Simulation summary

* amorphous 4:2:3 indium-gallium-zinc oxide, Ga atom (bonded to 4 O; 3.99 Å from the defect) at an O vacancy holding one H (charge +1; as H on metal; the missing O was bonded to 3 In; nearest metals In at 2.0 Å, In at 2.2 Å, In at 2.2 Å, Ga at 3.0 Å and Zn at 3.1 Å): DFT-r2SCAN (remark: not checked against measurements; a learned potential made the glass; without the cell's charged background, about 0.2 eV higher per unit of positive charge; with the core hole its sign may differ) initial-state chemical shift of the Ga 1s binding energy from its mean in the defect-free film 0.34 eV, change in the atom's initial-state Ga 1s binding energy on introducing the defect 0.24 eV
* MoSi₂ in I4/mmm, C11b lattice, tensile axis [100], 8 GPa isotropic pressure maintained, all other σij relaxed, σ and ε taken from the pressurized state: DFT-r2SCAN true stress in tension at 1% strain 4.07 GPa, true stress in tension at 2.5% strain 9.84 GPa, true stress in tension at 5% strain 18.7 GPa, true stress in tension at 7.5% strain 26.5 GPa, true stress in tension at 10% strain 33.2 GPa, true stress in tension at 12.5% strain 38.8 GPa
* 180° domain wall on the (10-10) plane in wurtzite ZnO, zigzag IDB*, +3% biaxial strain in the c-plane: HSE06 on r²SCAN+rVV10 geometries (remark: not checked against measurements; small changes of the gap are unreliable) calculated electronic band gap (of a single domain, on the supercell's k-mesh) 2.51 eV, calculated electronic band gap (with the walls, on the supercell's k-mesh) 2.51 eV, valence-band edge shift with respect to the single domain 0.02 eV, Ec − Ec(single domain) 0.01 eV
* α-cristobalite SiO₂(101) slab with single (Q3) silanols at a coverage of 4.9 nm⁻², O atom (bonded to C and Al; accepting an H bond from O; one of 2 alike) of intact adsorbed Al(OMe)3, coverage = 0.61/nm2: r²SCAN ΔSCF on r²SCAN+rVV10 geometries (remark: not checked against measurements) core-level O 1s binding-energy shift (relative to O bonded to C and Al in gaseous Al(OMe)3) -0.52 eV, initial-state part of the O 1s shift (relative to O bonded to C and Al in gaseous Al(OMe)3) 0.28 eV, final-state (screening) part of the O 1s shift (relative to O bonded to C and Al in gaseous Al(OMe)3) -0.80 eV